{"compound": "Tl₃TaSe₄", "space_group": "I4̄3m, No. 217", "method": "hybrid DFT (HSE06)", "calculated band gap Eg [eV]": 2.78}
{"compound": "TlScCl4", "space_group": "P2/c", "method": "r2SCAN+rVV10", "ΔEf [eV atom⁻¹]": -2.06}